| Compound | Space group | System | Theory | Remark | Result |
|---|---|---|---|---|---|
| pair of neutral Rb and In atoms in vacuum | - | lowest electronic state found, relative to the separate atoms | scalar-relativistic MP2 | not checked against measurements | interaction energy (2.6 Å apart) 0.679 eV; interaction energy (2.8 Å apart) 0.217 eV; interaction energy (3 Å apart) -0.121 eV |
| clean Si(001)-2×1, strained by +3.0% in its plane, with its top layer of P | - | reaction 2 P (top layer) → P2(g) + a dimer vacancy (desorption of a group V dimer) at the two atoms of one dimer (bare P and bare P), 2.51 nm² cell | r2SCAN+rVV10 | not checked against measurements; for the first to leave a perfect terrace; no saddle was found | activation barrier 5.12 eV |
| fluorinated (0001)-oriented alpha-phase Al2O3, fluorine areal density 15.3×10¹⁴ cm⁻² | - | reaction Al(OCH3)2* + F* + Si(CH3)3(OCH3)(g) → Al(OCH3)3* + SiF(CH3)3(g) at a top Al atom (originally bonded to 3 O and 3 F), 1.37 nm² cell | ωB97M-V//r2SCAN+rVV10 | not checked against measurements; a state may be metastable | reaction energy of the ligand's uptake -0.13 eV |
| 2H-WS2 | P63/mmc | Mn on W's site | DD-RSH-CAM | this method missed its lab check | highest stable charge 0.00 e |
| polar orthorhombic (Pca21) Hf0.5Zr0.5O2 with Ge on 6.25% of the cation sites | - | (111) film at -1% biaxial strain, one quasi-random Hf15Zr15Ge2O64 cell, uniform polarization reversal through the tetragonal structure | r2SCAN+rVV10 | this method missed its lab check; the tetragonal structure is distorted; real films switch at far lower fields | intrinsic coercive field from the path's steepest slope (forward) 8.1 MV/cm; intrinsic coercive field from the path's steepest slope (backward) 9.1 MV/cm |
| gas-phase dissociative ionization e⁻ + Si(vinyl)4 → Si(vinyl)3 + C2H3⁺ + 2 e⁻ | - | - | r2SCAN-D4//ωB97X-D3(BJ) | not checked against measurements | thermochemical threshold energy at 0 K 12.38 eV |
| reaction IrCl(CO)3⁺(g) → IrCl(CO)2⁺(g) + CO(g) | - | - | ωB97M-V//ωB97X-D3(BJ) | not checked against measurements | dissociation energy at 0 K 1.83 eV |
| amorphous Si2N2O at surface coverages of 1.7 nm⁻² for NH2, 3.4 nm⁻² for OH and 3.4 nm⁻² for NH | - | band of the rock of NH2 bonded to Si (mixed with the bend of OH bonded to Si; the lower in wavenumber of 2 such; one mode per cell), 1.2 nm² cell | rev-vdW-DF2 | not checked against measurements; one small patch, and a learned potential made the glass | infrared intensity (per cell, field normal to the surface) 25 km/mol |